At the DFT-r2SCAN level, a Ga atom (bonded to 4 O; 3.32 Å from the defect) at an O vacancy (charge +2; the missing O was bonded to 1 In, 1 Ga and 2 Zn; nearest metals Ga at 2.2 Å, In at 2.4 Å, Zn at 2.7 Å, Zn at 2.9 Å and Ga at 3.3 Å) in a-InGaZnO$_{4}$ cooled at a rate of 270 × 10¹² K/s (remark: not checked against measurements; a learned potential made the glass; without the cell's charged background, about 0.2 eV higher per unit of positive charge; with the core hole its sign may differ) shows an initial-state Ga 1s binding energy relative to the average for gallium in the defect-free film of 0.33 eV and a defect-induced initial-state shift in the Ga 1s binding energy of the same atom of 0.25 eV.